Simulation summary

[B3LYP-D4/C-PCM] aqueous-phase silicon–oxygen bond cleavage by OH⁻ in hydrogen silsesquioxane modeled as the SiH3–OSiH3 cluster, 3 further explicit waters, etchant at 1 mol/L, associative path (remark: this method missed its lab check; rough, as its top isn't a saddle): free energy difference at 25 °C between the two points that fix the ωB97M-V barrier (upper minus lower) = 36.2 kJ mol⁻¹
[B3LYP-D4/C-PCM] Si–O bond scission by H3PO4 in water for the SiH3–OSiH3 cluster model of hydrogen silsesquioxane (HSQ), 3 further explicit waters, etchant at 1 mol/L, direct path with no adduct (remark: this method missed its lab check; a lower path may exist): free energy difference at 25 °C between the two points that fix the ωB97M-V barrier (upper minus lower) = 69.6 kJ mol⁻¹
[B3LYP-D4/C-PCM] aqueous cleavage of the B-N bond of B(OH)2-NHB(NH2)2 (a cluster model of boron nitride) by F⁻, 3 further explicit waters, etchant at 1 mol/L, associative path (remark: this method missed its lab check): free energy difference at 25 °C between the two points that fix the ωB97M-V barrier (upper minus lower) = 82.6 kJ mol⁻¹
[B3LYP-D4/C-PCM] HCl attack on an YCl2(H2O)-OY(OH)2(H2O) cluster representing Y2O3 with Y–O bond rupture in aqueous medium, 3 further explicit waters, etchant at 1 mol/L, its parts already together, a path on which the metal first binds the new group (remark: this method missed its lab check; the metal has fewer neighbors than in many solids, so may react far more easily than its film; the metal may hold too few waters; ωB97M-V's barriers on metals are below measured ones; forms with a further bridge, which can be much lower, were left out): free energy difference at 25 °C between the two points that fix the ωB97M-V barrier (upper minus lower) = 50.9 kJ mol⁻¹
[B3LYP-D4/C-PCM] the aqueous oxidation of the Ge-H bond of Ge(SiH3)2(OH)-H (a cluster model of SiGe) by peracetic acid, 3 further explicit waters, etchant at 1 mol/L, one-step oxidation (remark: this method missed its lab check; B3LYP-D4 and ωB97M-V disagree, so the saddle may be misplaced; ωB97M-V's barriers for Ge and SiGe are far above those from measured etch rates): free energy difference at 25 °C between the two points that fix the ωB97M-V barrier (upper minus lower) = 81.3 kJ mol⁻¹
[B3LYP-D4/C-PCM] HF2⁻ attack on Si(GeH3)2(OH)–H (molecular model of SiGe) in water with rupture of the Si–H bond, 3 further explicit waters, etchant at 1 mol/L, associative path (remark: this method missed its lab check): free energy difference at 25 °C between the two points that fix the ωB97M-V barrier (upper minus lower) = 82.8 kJ mol⁻¹
[B3LYP-D4/C-PCM] the aqueous cleavage of the Ga-As bond of Ga(OH)2(H2O)-AsH2 (a cluster model of GaAs) by H3PO4, 2 further explicit waters, etchant at 1 mol/L, a path on which the metal first binds the new group (remark: this method missed its lab check; the metal has fewer neighbors than in many solids, so may react far more easily than its film; the metal may hold too few waters; ωB97M-V's barriers on metals are below measured ones): free energy difference at 25 °C between the two points that fix the ωB97M-V barrier (upper minus lower) = 63.0 kJ mol⁻¹
[B3LYP-D4/C-PCM] Si–Ge bond oxidation in Si(GeH3)3-GeH3 (SiGe cluster model) by aqueous H2O2, 3 further explicit waters, etchant at 1 mol/L, multistep oxidation (remark: this method missed its lab check; ωB97M-V's barriers for Ge and SiGe are far above those from measured etch rates): free energy difference at 25 °C between the two points that fix the ωB97M-V barrier (upper minus lower) = 136.9 kJ mol⁻¹
[B3LYP-D4/C-PCM] hydrolytic cleavage of the Si–F bond in SiH3-F in liquid water, 3 further explicit waters, in pure water, associative path (remark: this method missed its lab check): free energy difference at 25 °C between the two points that fix the ωB97M-V barrier (upper minus lower) = 63.6 kJ mol⁻¹
[B3LYP-D4/C-PCM] aqueous cleavage of the Ga-O bond of Ga(OH)2(H2O)-OSn(OH)3 (a cluster model of an oxide of In, Ga, Zn or Sn, such as IGZO or ITO) by HF2⁻, 3 further explicit waters, etchant at 1 mol/L, a path on which the metal first binds the new group (remark: this method missed its lab check; the metal has fewer neighbors than in many solids, so may react far more easily than its film; the metal may hold too few waters; ωB97M-V's barriers on metals are below measured ones; forms with a further bridge, which can be much lower, were left out): free energy difference at 25 °C between the two points that fix the ωB97M-V barrier (upper minus lower) = 19.3 kJ mol⁻¹
[B3LYP-D4/C-PCM] H3PO4-mediated Si–O bond hydrolysis in Si(OH)3–OSiH3 (SiO2 cluster model) in water, 3 further explicit waters, etchant at 1 mol/L, associative path (remark: this method missed its lab check): free energy difference at 25 °C between the two points that fix the ωB97M-V barrier (upper minus lower) = 81.9 kJ mol⁻¹
[B3LYP-D4/C-PCM] aqueous-phase Si–N bond breaking by H3PO4 in silicon nitride modeled by the Si(NH2)3-NHSi(NH2)3 cluster, 3 further explicit waters, etchant at 1 mol/L, associative path (remark: this method missed its lab check; probably overstates the barrier, as another protonated group would leave first; ωB97M-V's Si-N barriers are far below those from measured etch rates): free energy difference at 25 °C between the two points that fix the ωB97M-V barrier (upper minus lower) = 24.9 kJ mol⁻¹
[B3LYP-D4/C-PCM] aqueous cleavage of the Si-O bond of SiF3-OSi(OH)3 (a cluster model of SiO2) by water (helped by NH4⁺), 3 further explicit waters, etchant at 1 mol/L, associative path (remark: this method missed its lab check): free energy difference at 25 °C between the two points that fix the ωB97M-V barrier (upper minus lower) = 33.8 kJ mol⁻¹
[B3LYP-D4/C-PCM] aqueous cleavage of the Si-H bond of Si(SiH3)(CH3)(OH)-H (a cluster model of silicon with carbon) by F⁻, 3 further explicit waters, etchant at 1 mol/L, associative path (remark: this method missed its lab check): free energy difference at 25 °C between the two points that fix the ωB97M-V barrier (upper minus lower) = 102.1 kJ mol⁻¹
[B3LYP-D4/C-PCM] aqueous oxidation of the Si-Si bond of SiH(GeH3)(SiH3)-SiH3 (a cluster model of SiGe) by HO2⁻, 3 further explicit waters, etchant at 1 mol/L, multistep oxidation (remark: this method missed its lab check): free energy difference at 25 °C between the two points that fix the ωB97M-V barrier (upper minus lower) = 60.5 kJ mol⁻¹
[B3LYP-D4/C-PCM] H3PO4 attack on a Si(OH)3-NHBH2 cluster representing SiBN with Si–N bond rupture in aqueous medium, 3 further explicit waters, etchant at 1 mol/L, direct path with no adduct (remark: this method missed its lab check; ωB97M-V's Si-N barriers are far below those from measured etch rates): free energy difference at 25 °C between the two points that fix the ωB97M-V barrier (upper minus lower) = 102.4 kJ mol⁻¹
[B3LYP-D4/C-PCM] aqueous oxidation of the Si-H bond of SiH(SiH3)2-H (a cluster model of silicon) by H2O2 with F⁻, 3 further explicit waters, etchant at 1 mol/L, its parts already together, multistep oxidation (remark: this method missed its lab check): free energy difference at 25 °C between the two points that fix the ωB97M-V barrier (upper minus lower) = 125.7 kJ mol⁻¹
[B3LYP-D4/C-PCM] HCl attack on an InCl2(H2O)-AsH2 cluster representing InAs with In–As bond rupture in aqueous medium, 3 further explicit waters, etchant at 1 mol/L, its parts already together, a path on which the metal first binds the new group (remark: this method missed its lab check; the metal has fewer neighbors than in many solids, so may react far more easily than its film; the metal may hold too few waters; ωB97M-V's barriers on metals are below measured ones): free energy difference at 25 °C between the two points that fix the ωB97M-V barrier (upper minus lower) = 45.5 kJ mol⁻¹
[B3LYP-D4/C-PCM] the aqueous cleavage of the In-O bond of In(OH)2(H2O)-OIn(OH)2(H2O) (a cluster model of In2O3) by H2SO4, 3 further explicit waters, etchant at 1 mol/L, its parts already together, a path on which the metal first binds the new group (remark: this method missed its lab check; the metal has fewer neighbors than in many solids, so may react far more easily than its film; the metal may hold too few waters; ωB97M-V's barriers on metals are below measured ones; forms with a further bridge, which can be much lower, were left out): free energy difference at 25 °C between the two points that fix the ωB97M-V barrier (upper minus lower) = 46.9 kJ mol⁻¹
[B3LYP-D4/C-PCM] HF-mediated Si–O bond hydrolysis in Si(OH)2F–OSi(OH)3 (SiO2 cluster model) in water, 3 further explicit waters, etchant at 1 mol/L, associative path (remark: this method missed its lab check): free energy difference at 25 °C between the two points that fix the ωB97M-V barrier (upper minus lower) = 77.4 kJ mol⁻¹
[B3LYP-D4/C-PCM] the aqueous cleavage of the Ge-O bond of Ge(OH)3-OSiH3 (a cluster model of SiGe's oxide) by NH3, 3 further explicit waters, etchant at 1 mol/L, associative path (remark: this method missed its lab check): free energy difference at 25 °C between the two points that fix the ωB97M-V barrier (upper minus lower) = 65.0 kJ mol⁻¹
[B3LYP-D4/C-PCM] cleavage by OH⁻ in water of the Si–N bond of a corner SiH-NH unit in the silicon nitride cage cluster Si4(NH)6 with its remaining corners capped by H, 3 further explicit waters, etchant at 1 mol/L, associative path (remark: this method missed its lab check; ωB97M-V's Si-N barriers are far below those from measured etch rates): free energy difference at 25 °C between the two points that fix the ωB97M-V barrier (upper minus lower) = 45.6 kJ mol⁻¹
[B3LYP-D4/C-PCM] acidic hydrolysis of Si(NH2)(OH)2-OSiH3 (a SiON cluster model) at the Si-O bond by H3O⁺ in aqueous solution, 3 further explicit waters, etchant at 1 mol/L, associative path (remark: this method missed its lab check; probably overstates the barrier, as another protonated group would leave first): free energy difference at 25 °C between the two points that fix the ωB97M-V barrier (upper minus lower) = 31.9 kJ mol⁻¹
[B3LYP-D4/C-PCM] the aqueous cleavage of the Si-N bond of Si(OH)3-NHSiH3 (a cluster model of silicon nitride) by HF2⁻ with NH4⁺, 3 further explicit waters, etchant at 1 mol/L, its parts already together, associative path (remark: this method missed its lab check; ωB97M-V's Si-N barriers are far below those from measured etch rates): free energy difference at 25 °C between the two points that fix the ωB97M-V barrier (upper minus lower) = 55.9 kJ mol⁻¹